delta-GaSe [P63mc], -1% uniaxial strain along [11-20]
functional: r2SCAN+D3(BJ)
strain energy: 0.748 meV/atom
applied uniaxial stress (σ > 0 for tension): -0.987 GPa

Li2LaInTe4 [P2/m]
functional: HISS
calculated band gap: 0.67 eV

Pb2CdS3 [Immm]
functional: r2SCAN
calculated band gap: 0.90 eV

CuInSTe [I2_12_12_1]
functional: MACE-MPA-0+D3(BJ) (machine-learned potential)
cell volume per atom: 25.3 Å3/atom

MoPdZn2 [P4/mmm], at the lattice parameters of NbPdZn2
functional: r2SCAN
ab-plane ρ × λ: 8.751 10⁻¹⁶ Ω m²
(ρλ)_c: 15.56 10⁻¹⁶ Ω m²

ZrAuAg4 [P6/mmm]
functional: SevenNet-l3i5 (machine-learned potential)
elastic tensor component C44: 10.58 GPa
Voigt-Reuss-Hill Poisson ratio ν_VRH: 0.383
longitudinal wave velocity of the polycrystalline aggregate: 3.404 km s⁻¹
transverse elastic wave velocity in the polycrystal: 1.480 km s⁻¹
Debye temperature ΘD from the average sound velocity: 186.2 K

CuF [I4/mmm]
functional: r2SCAN+rVV10
remark: without LO-TO splitting
highest-frequency Γ mode without LO–TO splitting: 255 cm⁻¹

RbK2LaBr6 [R3], (0001)-plane biaxial strain: +1%, cell clamped out of plane
functional: PBEsol
remark: without LO-TO splitting
highest-frequency Γ mode without LO–TO splitting: 159 cm⁻¹